Simulation summary

ZnAu₂GeTe₄ (I-4)
functional: DFT (PBEsol)
lowest Γ-point phonon frequency excluding acoustic modes (imaginary reported as negative): 23.83 1/cm
mean phonon thermal conductivity κ_ph at a temperature of 300 K: 0.771 W m⁻¹ K⁻¹
κ_lat ⊥ c at 300 K: 0.789 W m⁻¹ K⁻¹
κ_l,avg (300 K, no isotope scattering): 0.775 W m⁻¹ K⁻¹